According to HSE12s, orthorhombic Ag₁₁CdY₆Sr₁₂ (space group Amm2) has an electronic DOS in a window of about ±0.4 eV centered on the Fermi energy of 0.757 states/eV per atom.